Hf₃Al/amorphous SiO₂ stack / r2SCAN (remark: a learned potential made the glass) / effective work function of the metal on the dielectric: 3.907 eV / vacuum work function of the electrode cleaved from the insulator: 3.578 eV / work per unit area to separate the interface without relaxation: 2.770 J/m2
Sb3Pt on amorphous HfO2 / r2SCAN (remark: a learned potential made the glass; this method failed a lab check: effective work function on HfO₂) / effective work function of the metal on the dielectric: 4.801 eV
Pb₃Pt/amorphous Al₂O₃ stack / r2SCAN (remark: a learned potential made the glass; this method failed a lab check: effective work function on HfO₂) / effective work function of the metal on the dielectric: 4.061 eV
Ru₃Zr/amorphous Al₂O₃ stack / r2SCAN (remark: a learned potential made the glass; this method failed a lab check: effective work function on HfO₂) / effective work function of the metal on the dielectric: 4.189 eV
crystalline Ta₃MoN₄/amorphous Al₂O₃ stack, with 4.5 interfacial O atoms per nm² / r2SCAN (remark: a learned potential made the glass; this method failed its lab check) / effective work function of the metal on the dielectric: 5.074 eV
GaTa/amorphous HfO₂ stack / r2SCAN (remark: a learned potential made the glass; this method failed a lab check: effective work function on HfO₂) / effective work function of the metal on the dielectric: 3.867 eV
Be₃Cu/amorphous HfO₂ stack / r2SCAN (remark: a learned potential made the glass; this method failed a lab check: effective work function on HfO₂) / effective work function of the metal on the dielectric: 3.593 eV
crystalline Ta₃Ir/amorphous ZrO₂ stack, with 2 interfacial O atoms per nm² / r2SCAN (remark: a learned potential made the glass; this method failed its lab check) / effective work function of the metal on the dielectric: 3.888 eV
Ba₃Nb/amorphous Al₂O₃ stack / r2SCAN (remark: a learned potential made the glass; this method failed a lab check: effective work function on HfO₂) / effective work function of the metal on the dielectric: 3.337 eV
crystalline Ta₃HfN₄/amorphous Al₂O₃ stack, with 7 interfacial O atoms per nm² / r2SCAN (remark: a learned potential made the glass; this method failed its lab check) / effective work function of the metal on the dielectric: 5.220 eV
crystalline Ti₃Ta/amorphous Al₂O₃ stack, with 4.5 interfacial O atoms per nm² / r2SCAN (remark: a learned potential made the glass; this method failed its lab check) / effective work function of the metal on the dielectric: 3.926 eV
crystalline HfYC2 on amorphous ZrO2 / r2SCAN (remark: a learned potential made the glass; this method failed its lab check) / effective work function of the metal on the dielectric: 3.562 eV